Simulation summary

formula, space group, system, functional, remark, E_f [eV]
Al₃MgBa₂Ge₄, P4̄m2, "neutral Al vacancy defect (Vac_Al) (4-fold site), relative to the pure elements, supercell of 30 atoms", PET-OMAD-S (machine-learned potential), -, 0.0
Ga3Al5As8, Cm, "neutral As vacancy (site 6 of 6), 32-atom cell, from the pure elements", r²SCAN, -, 4.3
InPd₂O₄, I4₁/a, "neutral In vacancy defect (Vac_In), relative to the pure elements, supercell of 28 atoms", PBEsol, -, 6.9
FeRbCs₂F₆, Fm3̄m, "neutral native Rb interstitial (Rbᵢ), relative to the pure elements, supercell of 30 atoms", r²SCAN+rVV10, doubtful: it includes the strain energy of another functional's geometry, 1.1
CoTa₄Si, P4/mcc, "neutral Si vacancy defect (Vac_Si), relative to the pure elements, supercell of 24 atoms", r²SCAN-L, doubtful: it includes the strain energy of another functional's geometry, 3.3
TiHf2C2N, P3m1, "neutral Ti vacancy, 24-atom cell, from the pure elements", PET-MAD-S 1.6 (machine-learned potential), -, 6.6
Pb₆S₂Se₃Te, P1̄, "neutral S vacancy defect (Vac_S), relative to the pure elements, supercell of 36 atoms", r²SCAN, -, 2.5
BiFe₂NaO₆, R3, "neutral Fe vacancy defect (Vac_Fe) (site 1 of 2), relative to the pure elements, supercell of 40 atoms", r²SCAN+rVV10, doubtful: it includes the strain energy of another functional's geometry, 5.6
Hf₃S₄Se₂, P31m, "neutral S vacancy defect (Vac_S) (site 1 of 2), relative to the pure elements, supercell of 27 atoms", r²SCAN+rVV10, doubtful: it includes the strain energy of another functional's geometry, 4.6
La₄SbP₂Se, P2/m, "neutral O interstitial defect (Oᵢ), relative to the pure elements, supercell of 32 atoms", PBEsol, -, -3.2
HgZn3Se3Te, P3m1, "neutral Se vacancy (site 3 of 3), 32-atom cell, from the pure elements", HSE06, doubtful: it includes the strain energy of another functional's geometry, 4.0
Cd2SSe, I-42d, "neutral He interstitial, 40-atom cell, from the pure elements", PBEsol+D3(BJ), doubtful: it includes the strain energy of another functional's geometry, 0.4
Fe6Ge2P, P-62m, "neutral Ge vacancy, 27-atom cell, from the pure elements", HSE06, doubtful: it includes the strain energy of another functional's geometry, 0.0
Ca₂NI, P6₃/mmc, "neutral I vacancy defect (Vac_I), relative to the pure elements, supercell of 32 atoms", PBEsol, -, 3.3
PtRu₅, P6̄2m, "neutral Ru vacancy defect (Vac_Ru) (next to 2 Pt and 10 Ru), supercell size: 36 atoms, chemical potential limit: Ru-rich", MACE-MPA-0 (machine-learned potential), -, 2.2
Na₆S₂O₉, I4/mmm, "neutral S vacancy defect (Vac_S), relative to the pure elements, supercell of 34 atoms", MS-B86bl, doubtful: it includes the strain energy of another functional's geometry, 13.1
AlMo₂WN₄, P3m1, "neutral Mo vacancy defect (Vac_Mo) (site 1 of 2), relative to the pure elements, supercell of 32 atoms", PBEsol, -, 1.6
Co₄Rh₂MoW, Amm2, "neutral W vacancy defect (Vac_W), relative to the pure elements, supercell of 32 atoms", PBEsol, -, 3.7
NbSi2, P3112, "neutral Nb vacancy, 27-atom cell, Si-rich", r²SCAN+rVV10, doubtful: it includes the strain energy of another functional's geometry, 2.7
ZrTa3C4, Pmmm, "neutral Ta vacancy (site 2 of 2), 32-atom cell, from the pure elements", rev-vdW-DF2, doubtful: it includes the strain energy of another functional's geometry, 5.3
Ir₅Ge₇, I4mm, "neutral Ge vacancy defect (Vac_Ge) (site 2 of 3), supercell size: 36 atoms, chemical potential limit: Ge-rich", PET-MAD-S 1.6 (machine-learned potential), -, 1.8
Pt₈Te, I4/mmm, "neutral Pt vacancy defect (Vac_Pt) (next to 11 Pt and 1 Te), supercell size: 27 atoms, chemical potential limit: Pt-rich", PBEsol, -, 0.8
ZrAgKF₆, P312, "neutral native Ag interstitial (Agᵢ), relative to the pure elements, supercell of 27 atoms", r²SCAN, -, 2.1
Cd7ZnSe5Te3, P3m1, "neutral Cd vacancy (site 6 of 7), 48-atom cell, from the pure elements", MACE-MPA-0+D3(BJ) (machine-learned potential), -, 1.7